Calculated properties

At the MS0 level, Cr2As (P4/nmm) (remark: doubtful) shows a magnetic moment of 0.19 μB per atom. According to HSE, a neutral Bi interstitial in Cu6BiO8 (Fm-3m) (30-atom cell, from the pure elements) (remark: doubtful: it includes the strain energy of another functional's geometry) has a formation energy of 2.11 eV. According to r²SCAN+D3(BJ), a neutral Sn-on-Hf antisite (site 2 of 2) in Hf2ZrSnSe8 (P2/m) (24-atom cell) has a density of states within about 0.4 eV of the Fermi level of 0.187 states/eV per atom. At the r²SCAN level, Mg₄CuO₅(110) (I4/mmm) (4.2 Å thick layer) shows a surface energy of 0.97 J/m². At the EAM (force field) level, Ti₃MoCu₂ (P4/mmm) (remark: doubtful: it relaxed to a cell whose proportions differ from the given one's by over 8%) shows a bulk modulus of 127 GPa. According to HSE, InGaBP3 (Cm) has a formation energy of -0.25 eV per atom. At the HSE level, the neutral point defect P_Cu (next to 10 Cu and 2 P) in Cu₇P (Fm-3m) (Cu-rich case, periodic cell with 32 atoms) (remark: doubtful: it includes the strain energy of another functional's geometry) shows a formation energy of 0.70 eV. At the GGA-PBEsol level, VRh(110) (P4/mmm) (15.3 Å thick layer) shows a work function of 4.68 eV.